{"compound": "Al", "system": "thin film exposing the (101̄1) face, about 11 Å thick, with indium in place of the outermost aluminum", "method": "HSE", "computed band gap [eV]": 0.00}
{"compound": "Pt1 S1 Si1", "system": "thin film exposing the (100) face, about 9 Å thick, with selenium in place of the outermost sulfur", "method": "HSE", "computed band gap [eV]": 0.68}
{"compound": "AgIn5", "system": "(010) film, about 13 Å thick, with Ga for the outermost In", "method": "optB88-vdW", "computed band gap [eV]": 0.00}
{"compound": "C2 Nb1 Ta1 (112̄0) surface", "space_group": "R3m", "system": "thickness t = 9.3 Å", "method": "HSE12s+SOC", "computed band gap [eV]": 0.00}
{"compound": "Al1 Pt1 Sr2 (112̄0) surface", "space_group": "R3m", "system": "thickness t = 8.7 Å", "method": "optB88-vdW", "computed band gap [eV]": 0.00}
{"compound": "Ge1 Nb2 Si2 Ta1 Ti3", "space_group": "Amm2", "method": "HISS+SOC", "computed band gap [eV]": 0.00}
{"compound": "Ca2 Cu1 Mg2 Se5", "space_group": "Imm2", "method": "LDA", "computed band gap [eV]": 0.00}
{"compound": "Al1 Pt2", "system": "thin film exposing the (100) face, about 11 Å thick, with gold in place of the outermost platinum", "method": "HLE17", "computed band gap [eV]": 0.00}